{"formula": "GaAlAs2", "sg": "P3m1", "case": "-0.8% biaxial strain in the (0001) plane", "xc": "PBE+D3(BJ)", "lowest optical-branch frequency at the BZ center (negative for an imaginary mode) [cm⁻¹]": 60.68}
{"formula": "TaMoSe4", "sg": "P-6m2", "case": "+3% biaxial strain in the (0001) plane, other dimensions held", "xc": "PBE+D3(BJ)", "lowest optical-branch frequency at the BZ center (negative for an imaginary mode) [cm⁻¹]": 24.93}
{"formula": "LiICl2", "sg": "R-3m", "xc": "MACE-MPA-0 (machine-learned potential)", "lowest optical-branch frequency at the BZ center (negative for an imaginary mode) [cm⁻¹]": -183.2}
{"formula": "zinc-blende germanium carbide", "sg": "F-43m, no. 216", "case": "+3.6% uniaxial deformation along [111]", "xc": "GGA-PBE", "lowest optical-branch frequency at the BZ center (negative for an imaginary mode) [cm⁻¹]": 595.8, "direction-averaged optical dielectric constant": 8.421, "directionally averaged long-wavelength refractive index": 2.902, "birefringence (ne − no)": 0.130}
{"formula": "ordered GdSe0.5Te0.5", "sg": "R-3m, no. 166", "xc": "SevenNet-l3i5 (machine-learned potential)", "lowest optical-branch frequency at the BZ center (negative for an imaginary mode) [cm⁻¹]": 77.67}
{"formula": "AuInSe2", "case": "two-dimensional crystal", "xc": "PET-OMAD-S (machine-learned potential)", "lowest optical-branch frequency at the BZ center (negative for an imaginary mode) [cm⁻¹]": 20.21}
{"formula": "LiSrTiH6", "sg": "F-43m", "xc": "PET-OMat-S (machine-learned potential)", "lowest optical-branch frequency at the BZ center (negative for an imaginary mode) [cm⁻¹]": 150.9}
{"formula": "BaSrNI", "sg": "R3m", "xc": "GGA-PBEsol", "lowest optical-branch frequency at the BZ center (negative for an imaginary mode) [cm⁻¹]": 57.24}
{"formula": "Ta2Ru2CN3", "sg": "C2/m, no. 12", "xc": "MACE-MPA-0 (machine-learned potential)", "remark": "doubtful: it relaxed to a cell whose proportions differ from the given one's by over 8%", "lowest optical-branch frequency at the BZ center (negative for an imaginary mode) [cm⁻¹]": -258.1}
{"formula": "Pt2GaAl2", "sg": "P3m1", "xc": "MACE-MPA-0 (machine-learned potential)", "lowest optical-branch frequency at the BZ center (negative for an imaginary mode) [cm⁻¹]": 91.09}
{"formula": "MgAlPO5", "sg": "P2_1/c, no. 14", "case": "+1.12% [010]/[001] shear strain", "xc": "PET-OMat-S (machine-learned potential)", "lowest optical-branch frequency at the BZ center (negative for an imaginary mode) [cm⁻¹]": 82.38}
{"formula": "GeC5", "sg": "P3m1", "case": "-1.2% biaxial strain in the (0001) plane", "xc": "GGA-PBEsol", "lowest optical-branch frequency at the BZ center (negative for an imaginary mode) [cm⁻¹]": 225.4, "direction-averaged optical dielectric constant": 7.410, "directionally averaged long-wavelength refractive index": 2.722, "birefringence (ne − no)": 0.058}
{"formula": "InTe (indium monotelluride)", "case": "two-dimensional crystal", "xc": "PET-OMAD-S (machine-learned potential)", "lowest optical-branch frequency at the BZ center (negative for an imaginary mode) [cm⁻¹]": 30.02}
{"formula": "PbZn5S3Se3", "sg": "Cm", "xc": "PET-MAD-S 1.6+D3(BJ) (machine-learned potential)", "lowest optical-branch frequency at the BZ center (negative for an imaginary mode) [cm⁻¹]": 16.40}
{"formula": "Pb2SnTiO6", "sg": "Imm2", "xc": "MACE-MPA-0 (machine-learned potential)", "lowest optical-branch frequency at the BZ center (negative for an imaginary mode) [cm⁻¹]": -42.00}
{"formula": "KScZr2O6", "sg": "I-42m, no. 121", "xc": "MACE-MPA-0 (machine-learned potential)", "lowest optical-branch frequency at the BZ center (negative for an imaginary mode) [cm⁻¹]": -219.0}
{"formula": "PdP2", "sg": "C2/c", "case": "+1.5% biaxial strain in the (001) plane, other dimensions held", "xc": "LDA", "lowest optical-branch frequency at the BZ center (negative for an imaginary mode) [cm⁻¹]": 119.2}
{"formula": "Ba3ZrHf2O9", "sg": "P4/mmm, no. 123", "xc": "MACE-MPA-0 (machine-learned potential)", "lowest optical-branch frequency at the BZ center (negative for an imaginary mode) [cm⁻¹]": 65.67}
{"formula": "TiPtGe", "sg": "F-43m, no. 216", "case": "lattice parameters set to HfPtGe values", "xc": "GGA-PBE", "lowest optical-branch frequency at the BZ center (negative for an imaginary mode) [cm⁻¹]": 157.8, "direction-averaged optical dielectric constant": 22.19, "directionally averaged long-wavelength refractive index": 4.710, "birefringence (ne − no)": 0.000}
{"formula": "GaB2N2P", "sg": "P3m1, no. 156", "case": "under an applied pressure of 5 GPa", "xc": "PET-OMat-S (machine-learned potential)", "lowest optical-branch frequency at the BZ center (negative for an imaginary mode) [cm⁻¹]": 115.4}
{"formula": "InAl2P3", "sg": "P3m1, no. 156", "case": "-3.6% (0001) biaxial strain, out-of-plane dimension fixed", "xc": "GGA-PBEsol", "lowest optical-branch frequency at the BZ center (negative for an imaginary mode) [cm⁻¹]": 54.40, "direction-averaged optical dielectric constant": 8.904}
{"formula": "Sc2CH2", "sg": "I-4m2, no. 119", "xc": "PET-OMAD-S (machine-learned potential)", "lowest optical-branch frequency at the BZ center (negative for an imaginary mode) [cm⁻¹]": 187.5}
{"formula": "CuSnZn2O4", "sg": "C2/m, no. 12", "xc": "SevenNet-l3i5 (machine-learned potential)", "lowest optical-branch frequency at the BZ center (negative for an imaginary mode) [cm⁻¹]": 75.37}
{"formula": "BaPtBi", "sg": "P2_13, no. 198", "xc": "PET-OMat-S (machine-learned potential)", "lowest optical-branch frequency at the BZ center (negative for an imaginary mode) [cm⁻¹]": 28.12}
{"formula": "ordered HgSe0.5Te0.5", "sg": "P3m1, no. 156", "case": "lattice parameters set to Cd2SeTe values", "xc": "GGA-PBE", "lowest optical-branch frequency at the BZ center (negative for an imaginary mode) [cm⁻¹]": 16.57}
{"formula": "SrPbAsI", "sg": "Pmm2", "xc": "rev-vdW-DF2", "lowest optical-branch frequency at the BZ center (negative for an imaginary mode) [cm⁻¹]": -28.16}
{"formula": "GaS (gallium(II) sulfide)", "case": "two-dimensional crystal, uniaxial strain of +6% in the sheet plane, transverse to the shortest primitive vector", "xc": "GGA-PBE", "lowest optical-branch frequency at the BZ center (negative for an imaginary mode) [cm⁻¹]": 65.87}
{"formula": "ordered AlTe0.5Se0.5", "sg": "R3m, no. 160", "xc": "PET-OMAD-S+D3(BJ) (machine-learned potential)", "lowest optical-branch frequency at the BZ center (negative for an imaginary mode) [cm⁻¹]": 22.99}
{"formula": "Ga2InN3", "sg": "Immm, no. 71", "xc": "GGA-PBE", "lowest optical-branch frequency at the BZ center (negative for an imaginary mode) [cm⁻¹]": -207.1}
{"formula": "SnGe3", "sg": "P-3m1", "case": "+1.6% biaxial strain in the (0001) plane, other dimensions held", "xc": "GFN1-xTB (tight binding)", "lowest optical-branch frequency at the BZ center (negative for an imaginary mode) [cm⁻¹]": 32.10}
{"formula": "ordered Mg0.5Zn0.5O", "sg": "R-3m, no. 166", "case": "-4.5% (0001) biaxial strain", "xc": "PBEsol+U", "lowest optical-branch frequency at the BZ center (negative for an imaginary mode) [cm⁻¹]": 182.2, "direction-averaged optical dielectric constant": 3.938}
{"formula": "BaSi (barium monosilicide)", "sg": "Cmcm, no. 63", "xc": "SevenNet-l3i5 (machine-learned potential)", "lowest optical-branch frequency at the BZ center (negative for an imaginary mode) [cm⁻¹]": 60.99}